Simulation summary

Calculations on LiPoO₂Br [P2₁/m, No. 11] with r2SCAN shifted to the HSE06 gap+SOC yield a 589 nm refractive index for polarization 39° off the c-axis of 2.17, a refractive index at 589 nm in a direction 39° from the a axis of 2.31 and a refractive index at 589 nm for light polarized along b of 2.34.
With r2SCAN shifted to the HSE06 gap, we obtain for Mg₂Pt₃O₈ [C2/m, No. 12] a n(589 nm) nearly ⊥ bc of 2.24, a refractive index at 589 nm for light polarized along b of 2.45 and a 589 nm refractive index for polarization 4° off the c-axis of 2.52.
With r2SCAN+rVV10 shifted to the HSE06 gap, we obtain for anti-K2NiF4-type Ba₄Bi₂O an ordinary refractive index at 589 nm of 3.57 and a refractive index at 589 nm for light polarized along c of 4.32.
With r2SCAN+rVV10 shifted to the HSE06 gap, we obtain for Na₃Sr₃Bi₂Sb [P6̄2m, No. 189] an ordinary refractive index at 589 nm of 4.19 and a refractive index at 589 nm for light polarized along c of 3.68.
Calculations on chalcopyrite InGaSb₂ with r2SCAN+rVV10 shifted to the HSE06 gap yield an ordinary refractive index at 589 nm of 5.21 and a refractive index at 589 nm for light polarized along c of 4.96.
With r2SCAN+rVV10 shifted to the HSE06 gap, we obtain for Ba₃Ga₂Te₆ [C2/c, No. 15] a 589 nm refractive index for polarization 6° off the c-axis of 2.98, a n(589 nm) nearly ⊥ bc of 3.00 and a refractive index at 589 nm for light polarized along b of 3.07.
Calculations on ScU3O10 [P-1] with r2SCAN+U shifted to the HSE06 gap yield a 589 nm refractive index along an indicatrix axis inclined at 42° to b of 2.14, a refractive index at 589 nm in a direction 47° from the a axis of 2.15 and a 589 nm refractive index for polarization 32° off the c-axis of 2.21.
Calculations on GdTbAg2Te4 [Cmm2] with r2SCAN+rVV10 shifted to the HSE06 gap yield a refractive index at 589 nm for light polarized along a of 3.87, a refractive index at 589 nm for light polarized along b of 3.84 and a refractive index at 589 nm for light polarized along c of 3.77.
Calculations on CsMnSn₃O₈ [P1, No. 1] with r2SCAN+U shifted to the HSE06 gap yield a 589 nm refractive index along an indicatrix axis inclined at 37° to b of 1.95, a 589 nm refractive index for polarization 36° off the c-axis of 1.99 and a refractive index at 589 nm in a direction 29° from the a axis of 2.09.
Calculations on LiCr(CO₃)(SO₄) [P2₁, No. 4] with r2SCAN+U shifted to the HSE06 gap yield a refractive index at 589 nm for light polarized along b of 1.55, a n(589 nm) nearly ⊥ bc of 1.58 and a 589 nm refractive index for polarization 7° off the c-axis of 1.69.
With r2SCAN+rVV10 shifted to the HSE06 gap, we obtain for TlCdAsBr₆ [P312, No. 149] an ordinary refractive index at 589 nm of 2.40 and a refractive index at 589 nm for light polarized along c of 2.41.
With r2SCAN shifted to the HSE06 gap, we obtain for Zr₃Ni₄As₄ [I4̄2m, No. 121] an ordinary refractive index at 589 nm of 4.55 and a refractive index at 589 nm for light polarized along c of 4.35.
Calculations on C₆H₄AgN₃O₃ [P1̄, No. 2] with r2SCAN+rVV10 shifted to the HSE06 gap yield a 589 nm refractive index for polarization 48° off the c-axis of 1.71, a 589 nm refractive index for polarization 42° off the c-axis of 2.07 and a 589 nm refractive index along an indicatrix axis inclined at 40° to b of 2.16.
With r2SCAN shifted to the HSE06 gap, we obtain for BiMgO(PO₄) [P2₁/c, No. 14] a 589 nm refractive index for polarization 43° off the c-axis of 1.87, a refractive index at 589 nm in a direction 19° from the a axis of 1.92 and a refractive index at 589 nm for light polarized along b of 1.92.
Calculations on LiAgBi2S4 [P2/m] with r2SCAN shifted to the HSE06 gap yield a refractive index n at 589 nm for polarisation normal to (100) of 3.97, a refractive index at 589 nm for light polarized along b of 4.35 and a refractive index at 589 nm for light polarized along c of 4.35.
With r2SCAN+rVV10 shifted to the HSE06 gap, we obtain for Ba₆Ge₂NH [P2₁/c, No. 14] a refractive index at 589 nm in a direction 9° from the a axis of 3.42, a refractive index at 589 nm for light polarized along b of 3.22 and a refractive index approximately perpendicular to (001) at a wavelength of 589 nm of 3.58.
Calculations on CuInPuS₃ [Cmcm, No. 63] with r2SCAN shifted to the HSE06 gap yield a refractive index at 589 nm for light polarized along a of 3.07, a refractive index at 589 nm for light polarized along b of 2.98 and a refractive index at 589 nm for light polarized along c of 2.27.
With r2SCAN+rVV10 shifted to the HSE06 gap, we obtain for cesium tetraiodomercurate [P2₁/m, No. 11] a refractive index at 589 nm in a direction 45° from the a axis of 2.03, a 589 nm refractive index for polarization 24° off the c-axis of 2.05 and a refractive index at 589 nm for light polarized along b of 2.11.
With r2SCAN shifted to the HSE06 gap, we obtain for CaFeOSe [Pnma, No. 62] a refractive index at 589 nm for light polarized along a of 2.26, a refractive index at 589 nm for light polarized along b of 2.37 and a refractive index at 589 nm for light polarized along c of 2.22.
With r2SCAN shifted to the HSE06 gap, we obtain for Li₃PdGa₃O₈ [R3̄m, No. 166] an ordinary refractive index at 589 nm of 2.14 and a refractive index at 589 nm for light polarized along c of 1.97.
With r2SCAN+U shifted to the HSE06 gap, we obtain for MgV2O4 [P1] a refractive index at 589 nm in a direction 50° from the a axis of 2.13, a 589 nm refractive index for polarization 30° off the c-axis of 2.16 and a 589 nm refractive index along an indicatrix axis inclined at 34° to b of 2.23.
With r2SCAN+rVV10 shifted to the HSE06 gap, we obtain for Bi₂PoSe₂ [R3m, No. 160] an ordinary refractive index at 589 nm of 6.59 and a refractive index at 589 nm for light polarized along c of 6.09.
Calculations on Cs4NpO5 [I4/m] with r2SCAN+rVV10 shifted to the HSE06 gap yield an ordinary refractive index at 589 nm of 1.87 and a refractive index at 589 nm for light polarized along c of 1.82.
Calculations on Pa₂SCl₈ [C2/m, No. 12] with r2SCAN+rVV10 shifted to the HSE06 gap yield a refractive index at 589 nm normal to the ab plane of 1.96, a refractive index at 589 nm for light polarized along b of 2.03 and a refractive index at 589 nm for light polarized along a of 2.49.